Computed values

- β-gallium(III) oxide, pair made of substitutional Li on the Ga site and substitutional Cl on the O site: DFT-HSE06 (remark: shallow levels aren't counted) lowest stable charge state -1 e
- ordered Hf0.5Zr0.5O2 (space group #7), pair made of substitutional Y on the Zr site and substitutional Sc on the Hf site, ordered alloy structure: DFT-HSE06 (remark: shallow levels aren't counted) lowest stable charge state -2 e
- monoclinic ZrO2 (space group P21/c), Ca on Zr's site next to interstitial H: DFT-HSE06 (remark: shallow levels aren't counted) lowest stable charge state -3 e
- monoclinic HfO2 (space group P21/c), Sr on Hf's site next to Y on Hf's site: DFT-HSE06 (remark: shallow levels aren't counted) lowest stable charge state -3 e